Simulation summary

1. bare W(110) surface, surface W atom (bonded to H and 10 W; level with the adsorbate-free surface's top heavy atom; one of 2 alike) beside reacted HCl (split into Cl (on W) and H (on W)), 0.88 nm⁻² coverage: r²SCAN ΔSCF on r²SCAN+rVV10 geometries (remark: its lab check passed, but had no case like this; other products may be lower) BE(W 4f7/2) relative to the Fermi edge with single-line experimental calibration 31.18 eV, W 4f7/2 binding energy shift relative to the substrate peak -0.21 eV, initial-state contribution to the W 4f7/2 core-level shift relative to the substrate peak -0.08 eV, core-hole screening contribution to the W 4f7/2 BE shift relative to the substrate signal -0.13 eV